crystal & symmetry & functional & calculated VBM–CBM gap [eV] \\
\hline
InGe$_{2}$NbO$_{8}$ & I$\bar{4}$m2 & WC & 3.00 \\